Calculated properties

Within PBE, a (001)-oriented surface of monoclinic Ta<sub>2</sub>Nb<sub>2</sub>Mo<sub>2</sub>C<sub>3</sub> in C2/m (20.9-Å-thick slab) (remark: doubtful: it includes the strain energy of another functional's geometry) is found to have a surface energy of 2.35 J/m².
The (001) surface of Ta2NbC3 in Immm (18.9 Å film) was studied in PBE (remark: doubtful: it includes the strain energy of another functional's geometry), where its surface energy equals 3.47 J/m².
A (0001)-oriented surface of 2H-silver (7.2-Å-thick slab) was studied in PBEsol (remark: doubtful: it includes the strain energy of another functional's geometry), where its surface energy equals 1.02 J/m². As measured, Ag (Fm-3m) has a mean surface energy of 1.14 J/m² (crystal-vapor).
The (11-20) surface of VSiC2 in R3m (9.3 Å film) was studied in PET-OMAD-S (machine-learned potential), where its surface energy equals 2.33 J/m².
A (010)-oriented surface of monoclinic GaAl<sub>2</sub>Sb<sub>3</sub> in Cm (6.5-Å-thick slab) was studied in MACE-MPA-0 (machine-learned potential), where its surface energy equals 0.47 J/m².
Within PBEsol, a (010)-oriented surface of orthorhombic bismuth selenide in Pnma (4.1-Å-thick slab) is found to have a surface energy of 0.27 J/m².
Within MACE-MPA-0 (machine-learned potential), a (100)-oriented surface of orthorhombic PdNiGe<sub>2</sub> in Pmn2<sub>1</sub> (5.3-Å-thick slab) is found to have a surface energy of 1.15 J/m².
A (11-20)-oriented surface of trigonal TaNbC in P3m1 (7.8-Å-thick slab) was studied in PET-MAD-S 1.6 (machine-learned potential), where its surface energy equals 3.56 J/m².
Within PBEsol, a (111)-oriented surface of cubic cuprous oxide in Pn-3m (9.7-Å-thick slab) (remark: doubtful: it includes the strain energy of another functional's geometry) is found to have a surface energy of 1.09 J/m².
The (11-20) surface of AlCu2InO4 in P-3m1 (4.7 Å film) was studied in PBE, where its surface energy equals 0.85 J/m².
A (001)-oriented surface of orthorhombic SrPtIn<sub>2</sub> in Cmcm (4.0-Å-thick slab) was studied in PBEsol (remark: doubtful: it includes the strain energy of another functional's geometry), where its surface energy equals 1.11 J/m².
Within PW91, a (100)-oriented surface of monoclinic CoPdSi<sub>2</sub> in P2<sub>1</sub> (13.8-Å-thick slab) (remark: doubtful: it includes the strain energy of another functional's geometry) is found to have a surface energy of 0.70 J/m².